Within r2SCAN, tetragonal AlCuAgNb (P4mm) is found to have an ab-plane electron-phonon resistivity at 300 K of 9.185 μΩ·cm, a phonon contribution to the c-axis resistivity at 300 K of 15.78 μΩ·cm and a conduction-electron mean free path at 300 K of 14.45 nm.